Computed values

In₂GaAlO₆ [Cm] | PBE+D3 (remark: doubtful: it includes the strain energy of another functional's geometry) | energy of formation: -1.9 eV/atom
CdZrTa2O8 [Cm] | SevenNet-0+D3(BJ) (machine-learned potential) | energy of formation: -2.7 eV/atom
WSe3 [P-1] | revTPSS | energy of formation: 0.0 eV/atom
Zr₃V₂S₂Se₈ [P3m1] | GGA-PBE (remark: doubtful: it includes the strain energy of another functional's geometry) | energy of formation: -1.1 eV/atom
HgMg₃S₄ [P3m1] | SevenNet-0 (machine-learned potential) | energy of formation: -1.1 eV/atom
Sc₃In₂N₅ [R3̄m] | GGA-PBE (remark: doubtful: it includes the strain energy of another functional's geometry) | energy of formation: -1.0 eV/atom
MgCdIn₄O₈ [F4̄3m] | GGA-PBE | energy of formation: -1.7 eV/atom
MnPO₃ [C2/m] | rev-vdW-DF2 | energy of formation: -1.7 eV/atom